- Zn3ZrTi2N6 [Cmc21]: r2SCANh static permittivity 73.2
- SrAl2O4 (strontium aluminate) [C2]: r2SCAN+rVV10 static permittivity 10.1
- ordered Cd0.25Zn0.75S [P-43m]: r2SCAN static permittivity 8.8
- ordered Hf0.75Zr0.25O2 [P1]: r2SCAN static permittivity 18.3
- Li7I8 [C2]: r2SCAN+D4 static permittivity 5.0
- Mn2TiO6 [C2/m]: r2SCAN+U, with HSE06's ε∞ static permittivity 28.0
- w-BN [P63mc]: r2SCAN static permittivity 6.9; vs lab value: BN (phase not stated): static permittivity 4 (ceramic, at 1 MHz)
- Sr18NiTi8O36 [Fmmm]: r2SCAN static permittivity 45.2
- Lu4Hf3O12 [P-1]: PBE0 static permittivity 18.4
- Bi2Ti3O9 [Cc]: r2SCANh static permittivity 85.8
- SrSm2Se4 [I-42d]: HSEsol static permittivity 18.8
- Li2MgHfNb2W3O18 [P1]: r2SCAN static permittivity 29.2
- SrV10O15 [Cmce]: r2SCAN+U, with HSE06's ε∞ static permittivity 24.0
- ScMg3Al5C6 [P31m]: r2SCANh static permittivity 20.7
- CuMgTiO4 [Imma]: r2SCAN+U, with HSE06's ε∞ static permittivity 80.6
- Ti5O9(SO4) [P-1]: HSE06 static permittivity 29.3
- AcN (actinium nitride) [P63mc]: r2SCAN static permittivity 14.0
- beta-NaFeO2-type cadmium germanium nitride: r2SCANh static permittivity 10.8
- Ca2MgSiF2 [P63/mmc]: r2SCAN static permittivity 26.8
- BaSO3 (barium sulfite) [R3m]: r2SCAN static permittivity 9.5
- CaTiO3 (calcium titanium oxide) [R3c]: r2SCAN static permittivity 52.3; vs lab value: CaTiO3 (Pnma): static permittivity 167.7 (ceramic, 298 K, at 1 MHz)
- BaC2O5 [Cm]: HSE06 static permittivity 9.7
- Zr3GeO8 [I-42m]: r2SCAN static permittivity 23.1
- TiPoO4 [C2/c]: r2SCANh static permittivity 114.1